First-principles data

InGaZnO₄ with an amorphous structure, O atom (bonded to 1 In, 1 Ga and 1 Zn; 3.53 Å from the defect) at an O vacancy (charge 0; the missing O was bonded to 1 Ga and 2 Zn; nearest metals Zn at 1.8 Å, Zn at 2.4 Å, Ga at 3.5 Å, Zn at 3.6 Å and Zn at 3.6 Å)
functional: r2SCAN
remark: such values missed their lab check; a learned potential made the glass; it may ionize in a larger cell; includes a lasting rearrangement of the glass
¹⁷O QCC (C_Q): 5.04 MHz
ηQ: 0.38

amorphous multicomponent oxide with In, Ga and Zn cations in a mole ratio of 2:1:1, O atom (bonded to 1 In, 1 Ga and 1 Zn at 1.82 to 2.08 Å) (the higher in coupling of 2 such), no defects, quench #2
functional: r2SCAN
remark: such values missed their lab check; a learned potential made the glass
¹⁷O QCC (C_Q): 4.64 MHz
ηQ: 0.18

amorphous multicomponent oxide with In, Ga and Zn cations in a mole ratio of 1:3:2, O atom (bonded to 3 Ga; 3.74 Å from the defect) at interstitial H (charge -1; as a hydroxyl; nearest metals Ga at 2.4 Å, Zn at 2.6 Å, In at 3.0 Å, Ga at 3.1 Å and Zn at 3.3 Å)
functional: HSE06 on r²SCAN geometries
remark: such values missed their lab check; a learned potential made the glass; metals trap two of the electrons, and in HSE06 such forms are almost never as stable as charge +1; includes a lasting rearrangement of the glass
¹⁷O QCC (C_Q): 5.58 MHz

amorphous In-Ga-Zn oxide (In:Ga:Zn = 1:1:4), O atom (bonded to 1 In, 1 Ga and 1 Zn; 1.85 Å from the defect) at interstitial H (charge -1; as a hydroxyl; nearest metals Ga at 2.5 Å, Zn at 2.6 Å, Zn at 2.6 Å, In at 2.6 Å and Zn at 2.7 Å)
functional: LAK on r²SCAN geometries
remark: such values missed their lab check; a learned potential made the glass; it may ionize in a larger cell; metals trap two of the electrons, and in HSE06 such forms are almost never as stable as charge +1
¹⁷O QCC (C_Q): 3.64 MHz

amorphous In-Ga-O with In:Ga = 2:1, O atom (bonded to 4 In; 3.78 Å from the defect) at interstitial H (charge -1; as H on metal; nearest metals In at 1.9 Å, In at 1.9 Å, In at 2.8 Å, In at 3.0 Å and In at 3.3 Å)
functional: r2SCAN
remark: such values missed their lab check; a learned potential made the glass; usually not the lowest form at this charge; includes a lasting rearrangement of the glass
¹⁷O QCC (C_Q): -2.33 MHz
ηQ: 0.85

amorphous Ga2O3, O atom (bonded to 3 Ga at 1.80 to 2.03 Å), defect-free, quenched sample 1
functional: r²SCAN with semicore states
remark: such values missed their lab check; a learned potential made the glass; the sign means little, as η is near 1
¹⁷O QCC (C_Q): -3.09 MHz

amorphous multicomponent oxide with In, Ga and Zn cations in a mole ratio of 5:1:6, O atom (neighbours Zn at 1.90 Å (which has 3 O), Zn at 1.90 Å (4 O), In at 2.06 Å (6 O); 3.2 Å from the defect) at an O vacancy holding one H (charge -1; as H on metal; the missing O was bonded to 1 In, 1 Ga and 1 Zn; nearest metals In at 1.7 Å, In at 2.0 Å, In at 2.3 Å, Zn at 2.3 Å and Zn at 3.7 Å)
functional: r2SCAN
remark: such values missed their lab check; a learned potential made the glass; the structure isn't a minimum in HSE06; metals trap two of the electrons, and in HSE06 such forms are almost never as stable as charge +1
¹⁷O QCC (C_Q): 4.39 MHz
ηQ: 0.56

amorphous multicomponent oxide with In, Ga and Zn cations in a mole ratio of 5:1:3, O atom (bonded to 3 In and 1 Ga at 1.85 to 2.40 Å), no defects, quench #1
functional: r²SCAN with semicore states
remark: such values missed their lab check; a learned potential made the glass
¹⁷O QCC (C_Q): 2.56 MHz